{"compound": "K2PuCl4F2", "space_group": "C2/m", "method": "r²SCAN+rVV10 shifted to the HSE06 gap", "refractive index at 589 nm at 45° to the c axis": 1.65, "real part of the refractive index at 589 nm with the electric field 36° off the a axis": 1.72, "refractive index along the b axis at 589 nm": 1.78}
{"compound": "Ba2 I1 Li1 O6", "space_group": "Fm-3m", "method": "DFT-r2SCAN", "enthalpy of formation [eV atom⁻¹]": -2.02}